Crystal & Symmetry & Theory & Result \\
\hline
Tl2BaThSe4 & P2/m & r2SCAN + SOC & spin-orbit-induced spin splitting in the valence band 0.00 meV; valence-band spin-splitting constant 0.00 eV Å; spin-splitting energy ΔE (CB) 0.00 meV; linear spin-splitting coefficient of the conduction band 0.00 eV Å \\
Na₂CaHfO₄ & P2/m & r2SCAN + SOC & spin-orbit-induced spin splitting in the valence band 0.00 meV; valence-band spin-splitting constant 0.00 eV Å; spin-splitting energy ΔE (CB) 0.00 meV; linear spin-splitting coefficient of the conduction band 0.00 eV Å \\
C₁₃H₁₀N₄S & C2/c & r2SCAN + SOC & spin-orbit-induced spin splitting in the valence band 0.00 meV; valence-band spin-splitting constant 0.00 eV Å; spin-splitting energy ΔE (CB) 0.00 meV; linear spin-splitting coefficient of the conduction band 0.00 eV Å \\
AgZnAsS₃ & Cc & r2SCAN + SOC & spin-orbit-induced spin splitting in the valence band 11 meV; spin-splitting energy ΔE (CB) 8 meV; linear spin-splitting coefficient of the conduction band 0.13 eV Å \\
Ba₃Po₂Se & P3̄m1 & r2SCAN + SOC & spin-orbit-induced spin splitting in the valence band 0.00 meV; valence-band spin-splitting constant 0.00 eV Å; spin-splitting energy ΔE (CB) 0.00 meV; linear spin-splitting coefficient of the conduction band 0.00 eV Å \\
LaLuS₃ & Cmcm & r2SCAN + SOC & spin-orbit-induced spin splitting in the valence band 0.00 meV; valence-band spin-splitting constant 0.00 eV Å; spin-splitting energy ΔE (CB) 0.00 meV; linear spin-splitting coefficient of the conduction band 0.00 eV Å \\
YBiO₂F₂ & P4̄m2 & r2SCAN + SOC & spin-orbit-induced spin splitting in the valence band 0.00 meV; spin-splitting energy ΔE (CB) 190 meV; linear spin-splitting coefficient of the conduction band 1.3 eV Å \\
scheelite-type LuVO4 & I41/a & r2SCAN + SOC & spin-orbit-induced spin splitting in the valence band 0.00 meV; valence-band spin-splitting constant 0.00 eV Å; spin-splitting energy ΔE (CB) 0.00 meV; linear spin-splitting coefficient of the conduction band 0.00 eV Å \\
C₁₀H₁₄ClNO₃ & P2₁ & r2SCAN + SOC & spin-orbit-induced spin splitting in the valence band 0.00 meV; spin-splitting energy ΔE (CB) 0.00 meV \\
NaAgMgF4 & Imma & r2SCAN + SOC & spin-orbit-induced spin splitting in the valence band 0.00 meV; valence-band spin-splitting constant 0.00 eV Å; spin-splitting energy ΔE (CB) 0.00 meV; linear spin-splitting coefficient of the conduction band 0.00 eV Å \\
Sr₂SnS₄ & P2₁/m & r2SCAN + SOC & spin-orbit-induced spin splitting in the valence band 0.00 meV; valence-band spin-splitting constant 0.00 eV Å; spin-splitting energy ΔE (CB) 0.00 meV; linear spin-splitting coefficient of the conduction band 0.00 eV Å \\
RbNaAgAs & P2₁/m & r2SCAN + SOC & spin-orbit-induced spin splitting in the valence band 0.00 meV; valence-band spin-splitting constant 0.00 eV Å; spin-splitting energy ΔE (CB) 0.00 meV; linear spin-splitting coefficient of the conduction band 0.00 eV Å \\